Calculated properties

the reaction SiH4* → SiH3* + H* on Mo(110) precovered with 2.3 acac per nm², 1.75 nm² cell, acac: acetylacetonate; RPBE//rev-vdW-DF2 (remark: the layer has a lower arrangement that the search missed; no saddle, as the path falls straight to the products); ΔE from the separately adsorbed products to the top of the proposed path 0.25 eV; E_max(proposed path) − E(gas-phase reactant) -1.23 eV
Ga₂O₃ (amorphous), Ga atom (bonded to 4 O; 3.10 Å from the defect) at an O vacancy holding one H (charge +1; as H on metal; the missing O was bonded to 3 Ga; nearest metals Ga at 1.8 Å, Ga at 2.2 Å, Ga at 2.3 Å, Ga at 3.1 Å and Ga at 3.6 Å); DFT-r2SCAN (remark: such values missed their lab check; a learned potential made the glass); ⁷¹Ga quadrupole coupling C_Q (eQV_zz/h) -12.2 MHz; quadrupolar asymmetry parameter η_Q 0.73
monoclinic hafnium(IV) oxide [P2₁/c], complex formed by Si at the Hf position and W at the Hf position, net spin 1 μB at charge -1 and 2 μB at charge -2, in a metastable form at charge -1; DFT-HSE06 (remark: may be a broken-symmetry spin state; the carrier changes its orbital on the way; from an extrapolated curve; such barriers missed their lab check, and real ones can be far lower); classical activation energy for electron capture at charge -1, from the CC diagram 0.05 eV
otherwise clean AlN(10-10), reaction GaCl2* + H* → GaCl* + HCl(g) (elimination from an adsorbed fragment; the group's Cl leaves with the other site's H) at two bonded surface atoms (Al-H and N-GaCl2), 1.23 nm² cell; r²SCAN+rVV10 (remark: the surface rearranged as it relaxed); ZPE change from reactants to separated products -0.05 eV
vacant O site near the junction of GeO₂ with the (001) surface of Ge, 2.1 Å into the amorphous GeO2 from interface 1, total charge 0, reaction: Ge-Ge + HF → Ge-F + H-Ge; HISS (remark: one path at one site in one model; not checked against measurements); apparent activation energy relative to the separated neutral site and gas-phase HF 2.28 eV; energy of the reaction-path end point relative to the neutral site and HF at infinite separation 0.51 eV
fluorinated In₂O₃(111) surface of the bixbyite phase at a F coverage of 3.4 nm⁻², ligand transfer F* + AlCl(CH3)2 → Cl* + AlF(CH3)2, which hands Cl to a top In atom (originally bonded to 3 O and 3 F), 1.78 nm² cell; RPBE//r²SCAN+rVV10 (remark: not checked against measurements); E(most strongly bound state found) − E(separated reactants) -1.38 eV; energy change from the most tightly bound state found to the separated products 0.99 eV
amorphous In-Zn-O with In:Zn = 2:1, In atom (bonded to 5 O and 1 H; to 6 O without the defect; 2.20 Å from the defect) at an O vacancy holding one H (charge +1; as H on metal; the missing O was bonded to 4 In; nearest metals In at 2.1 Å, In at 2.2 Å, In at 2.4 Å, In at 2.8 Å and Zn at 3.7 Å); HSE06 on r²SCAN geometries (remark: such values missed their lab check, which had only other elements; a learned potential made the glass; the structure isn't a minimum in HSE06); ¹¹⁵In quadrupolar coupling constant C_Q 315 MHz
a-SiO₂ (1.4 free OH nm⁻²), etch step (*O)3Si(OH) + H2O(g) → (*O)2Si(OH)2 + *OH (H2O breaking the Si-O back bond, with a neighbouring group of the surface as the proton's relay), at the Si that starts bonded to O at 1.62, O at 1.63, O at 1.65 and O at 1.66 Å, whose 1.63 Å bond breaks, 1.45 nm² cell; HSE06-D3(BJ)//r²SCAN+rVV10 (remark: one patch of a glass that a learned potential made; one site of one small amorphous model; the surface is metastable, as it has a lower form); calculated gap between the highest occupied and lowest unoccupied levels of the thin slab before reaction, including surface states 6.90 eV; pre-reaction highest occupied energy level of the slab with respect to vacuum -8.95 eV; position of the slab's lowest empty level prior to reaction, with the vacuum level set to zero -2.05 eV
4H-carborundum [P6₃mc], complex formed by S at the C position and N in an interstitial position, in its lowest form at each charge; DFT-HSE06 (remark: not checked against measurements); P_min (q = +1, E_F at VBM), lowest principal value of the elastic dipole tensor P_ij (P > 0 for expansion) 9.4 eV; median eigenvalue of P_ij for q = +1 and E_F = E_v (positive = lattice expansion) 23.1 eV; elastic dipole tensor, max. principal value (q = +1, E_F at VBM, > 0 for expansion) 50.6 eV
clean gold (111) surface, ordered monolayer of the phosphonic acid C11H26NO3P (R-PO(OH)2 → RPO3H* + ½ H2, R = 11-aminoundecyl), 3.92 molecules per nm², 2 per cell; rev-vdW-DF2 (remark: this kind of calculation missed its lab check; such changes were mostly too negative; without the herringbone reconstruction); ΔWF upon coating -1.78 eV
amorphous Ga-Zn oxide (Ga:Zn = 1:5), Zn atom (bonded to 5 O at 1.98 to 2.29 Å), defect-free, quenched sample 6; HSE06 on r²SCAN geometries (remark: such values missed their lab check; a learned potential made the glass); ⁶⁷Zn quadrupole coupling constant (C_Q) 16.0 MHz
V_N defect in the interface region of Si₃N₄ on GaN(11̄00), 6.3 Å into the GaN from interface 2, at a site bonded to 4 Ga, Fermi level at the VBM of GaN, against N2 molecules; DFT-HSE06 (remark: one site in one model; not checked against measurements); defect formation energy E_f for q = +1 1.10 eV; defect formation energy E_f for q = 0 4.12 eV; defect formation energy E_f for q = -1 7.22 eV
reaction Br₂ + AlCl₂(SbH₂)(H₂O) → SbH₂Br + AlBrCl₂(H₂O) in aqueous solution, undissociated molecules at 1 mol/L in pure water, no explicit solvent; DLPNO-CCSD(T)/CBS//B3LYP-D4 plus ωB97M-V/SMD solvation (remark: checked against only a few measurements); G(products) − G(reactants) at 25 °C -293.9 kJ mol⁻¹
t-ZrO₂ (101) slab in vacuum (P42/nmc, 6 cation layers), indexed on a 3.6 × 3.6 × 5.2 Å cell, with 2 H2O taken up on each face, doped with 2 N for O and 1 O vacancy per 45 Å² cell, dopants in the middle layers; one-shot HSE06 on r²SCAN+rVV10 orbitals and geometries (remark: not checked against measurements; sensitive to the arrangement of H; the k-mesh can miss a band edge); IP (surface with the higher vacuum level) 7.04 eV; E_vac − E_VBM at the surface with the lower E_vac 6.87 eV; electron affinity of the surface with the higher vacuum level 1.89 eV; electron affinity relative to the lower of the film's two vacuum levels 1.72 eV; calculated bandgap energy (counting any surface states) 5.2 eV
gas-phase conversion of NbH₃Cl₂ to NbH₄Cl via protonolysis by H₂ with release of HCl; collision-limit rate theory on PBE0-D3(BJ)//ωB97X-D3(BJ) (remark: the same calculation in ωB97M-V missed its lab check on rates; no saddle was found, and the real rate may be far lower); log10 k_∞ at 100 °C (upper limit, k_∞ in cm³ molecule⁻¹ s⁻¹) -35.5; log10 k_∞ at 200 °C (upper limit, k_∞ in cm³ molecule⁻¹ s⁻¹) -29.6; log10 k_∞ at 300 °C (upper limit, k_∞ in cm³ molecule⁻¹ s⁻¹) -25.7; log10 k_∞ at 400 °C (upper limit, k_∞ in cm³ molecule⁻¹ s⁻¹) -23.0
one adsorbed Si atom on the bare (110) surface of InP; transition-state theory on HSE06//r²SCAN+rVV10 with r²SCAN+rVV10's prefactor (remark: the same calculation in r2SCAN+rVV10 missed its lab check on barriers; the adatom is metastable, as it's lower once it enters or rearranges the surface); hop frequency per pathway in the easiest direction at 25 °C 160000 s⁻¹; hop frequency per pathway in the easiest direction at 100 °C 5.2e+06 s⁻¹; hop frequency per pathway in the easiest direction at 250 °C 2.9e+08 s⁻¹; hop frequency per pathway in the easiest direction at 400 °C 2.6e+09 s⁻¹
RhSi [Pnma], dissolved Cd, rich limits set by the pure elements or spontaneous vacancies, ignoring other compounds; PBEsol on r²SCAN geometries (remark: the same calculation in r2SCAN missed its lab check); equilibrium E_a for Si-vacancy-assisted diffusion from the ground-state site, Rh-rich 2.24 eV; equilibrium activation energy Q for diffusion via Si vacancies in the Si-rich limit, measured from its lowest-energy site 5.72 eV
encounter complex of Ta(CH₃)₃Cl₂ and SiF₂ preceding the gas-phase insertion that yields Ta(SiF₂CH₃)(CH₃)₂Cl₂, singlet; r²SCAN-D4//ωB97X-D3(BJ) (remark: not checked against measurements); H_rel (298 K, separated reactants as zero) -19.6 kJ mol⁻¹
zincblende gallium monoarsenide, W at the Ga position, net spin 2 μB at charge +1 and 1 μB at charge 0; DFT-r2SCAN (remark: the spin is unsure; this method missed its lab check); (+1/0) charge transition level above the VBM 0.76 eV; (+1/0) charge transition level below the CBM 0.20 eV
(011̄2) InF₃, ligand transfer F* + AlCl3 → Cl* + AlFCl2, which hands Cl to a top In atom (originally bonded to 6 F), 1.17 nm² cell; ωB97M-V//r²SCAN+rVV10 (remark: not checked against measurements); pre-reaction adsorption energy, negative for a bound state -2.42 eV; ΔE (separated reactants → separated products) -0.56 eV; energy of reaction from the isolated reactants to the adsorbed products, without desorption -1.98 eV; product desorption energy 1.42 eV
S₃SeZn₄ [P4̄3m], Ta in an interstitial position, an ordered alloy; DD-RSH-CAM (remark: a lower state may be missing; this method missed its lab check on levels); zero-phonon line energy E_ZPL for capture of an electron by the defect with charge +3 2.76 eV; Franck-Condon shift d_FC for capture of an electron by a center of charge +3 0.27 eV; average vibrational quantum for electron capture by a centre of charge +3 31 meV; lower bound on the Huang–Rhys factor S for electron capture in charge state +3 8.5; classical barrier for nonradiative electron capture in the +3 charge state 5.84 eV; PL peak position for radiative electron capture by the +3 charge state 2.50 eV
diamond cubic elemental silicon, complex formed by Au at a substitutional site and Bi at a substitutional site, charge -1, spin 1/2, about C1 symmetry, nucleus: Bi with 3 Si at 2.62 Å and 1 Au at 2.78 Å, part of the defect, 3.81 Å from the atom with the most spin; DFT-HSE06; atomic spin population (Voronoi partitioning) 0.006 electrons; PAW-sphere s spin population of the atom -0.001 electrons; atomic p spin population ρ_p (PAW sphere) -0.001 electrons; integrated d spin density inside the atomic PAW sphere 0.003 electrons
rhombohedral lanthanum aluminium oxide [R3̄c], Ca at the La position, in its lowest form at each charge; HSEsol (remark: rough, as the host's stress is far from linear; the supercell may bias an open shell's anisotropy; not checked against measurements); minimum principal component of the elastic dipole tensor for q = 0 (positive = expansive) -9.1 eV; intermediate eigenvalue of the elastic dipole tensor in charge state 0 (positive for lattice expansion) -0.8 eV; largest principal value of the elastic dipole tensor in charge state 0 (positive for lattice expansion) 2.7 eV
AlN₂Ti [I4₁/amd], I bound to the Ti vacancy; PBEsol on rescaled r²SCAN geometries (remark: not checked against measurements; the small cell strains the interstitial, raising its energy; the lone vacancy reconstructs, with one Al atom moved from its own site to a site of Ti); base-10 logarithm of the number of vacancies per host atom needed to bind half of the iodine atoms at 100 °C -63.5; base-10 logarithm of the number of vacancies per host atom needed to bind half of the iodine atoms at 400 °C -35.1; base-10 logarithm of the number of vacancies per host atom needed to bind half of the iodine atoms at 800 °C -22.0
step CH₃CH₂I* → CH₂CH₂I* + H* on DMPD-precovered Ru(0001) (1.3 DMPD/nm²), 1.59 nm² cell, dmpd: 2,4-dimethylpentadienyl; harmonic transition-state theory on optB88-vdW//rev-vdW-DF2 (remark: the same calculation in rev-vdW-DF2 missed its lab check on clean surfaces' barriers; the saddle is mainly another motion than the bond's breaking; may be too fast, as any rise to the separated fragments isn't counted; a reactant or product has no intact minimum; further bonds break past the saddle); 200 °C forward rate constant, log10(k/s⁻¹) 11.3; 300 °C forward rate constant, log10(k/s⁻¹) 11.6; 400 °C forward rate constant, log10(k/s⁻¹) 11.8
antipolar orthorhombic (Pbca) ZrO2 with La on 6.25% of the cation sites, compensating vacancies on 1.56% of the O sites and uncompensated vacancies on 3.12% of the O sites, stress-free, one quasi-random Zr30La2O61 cell; DFT-PBEsol (remark: not checked against measurements); pseudocubic short-axis length 5.038 Å; intermediate axis length of the pseudocubic unit cell 5.100 Å; longest cell edge in the pseudocubic setting 5.271 Å
elementary step CH₃CH₂CH* → CH₃CH₂C* + H* on the Si-terminated (210) surface of HfSi (cell with b < c < a); harmonic transition-state theory on RPBE//rev-vdW-DF2; 200 °C forward rate constant, log10(k/s⁻¹) 2.9; 300 °C forward rate constant, log10(k/s⁻¹) 4.7; 400 °C forward rate constant, log10(k/s⁻¹) 6.0; log10 of the reverse rate constant in s⁻¹ at 300 °C, per site at unit coverages 7.4
α-aluminum(III) oxide, Ni in an interstitial position, net spin 1 μB at charge -1 and 0 μB at charge -2; DFT-HSE06 (remark: one charge is never the lowest (negative U); one vibration describes it poorly; such values missed their lab check); HR factor, q = -1, starting at the q = -2 geometry 50; effective phonon frequency ħΩ for charge state -1 in the -1/-2 configuration coordinate diagram 31 meV; effective phonon frequency ħΩ for charge state -2 in the -1/-2 configuration coordinate diagram 54 meV; full width at half maximum of the emission band at 0 K for hole capture at charge -2 0.61 eV
the gas-phase dissociative ionization e⁻ + Cr(CO)4(PH3) → Cr(CO)3(PH3)⁺ + CO + 2 e⁻; B2GP-PLYP-D3(BJ)//ωB97X-D3(BJ) (remark: not checked against measurements; a ground state's spin is unsure); thermodynamic energy threshold E_thr at 0 K 9.21 eV
Zn₂SnO₄ (P₄₁₂₂) with 6.25% of the Zn sites occupied by Zr (1.5×10²¹ cm⁻³), periodic array of neutral dopants, site beside 6 O, at the undoped r2SCAN lattice, site symmetry 2, no spin-orbit coupling; TASK on r²SCAN geometries (remark: not checked against measurements); calculated intrinsic band gap of the host material 2.892 eV
Ge(110), with one F on each top Ge atom, etch step (*Ge)GeF3 + H(g) → *Ge• + GeHF3(g) (H• breaking the last Ge-Ge back bond; once the site has reacted with 2 F2), 1.36 nm² cell; RPBE//r²SCAN+rVV10 (remark: r2SCAN+rVV10 missed its lab check on barriers; a barrierless path may exist; semilocal DFT tends to lower or remove radicals' barriers); forward activation barrier starting from the adsorbed reactant 0.48 eV; transition state energy with respect to the separated reactants 0.52 eV
gaseous RhCp(vtms), name: (cyclopentadienyl)(vinyltrimethylsilane)rhodium; binary-encounter-Bethe (BEB) theory on G0W0 levels//ωB97X-D3(BJ) (remark: not checked against measurements); total electron-impact ionization cross section at the peak 39.5 Å²; electron energy E_max at peak ionization cross section 70 eV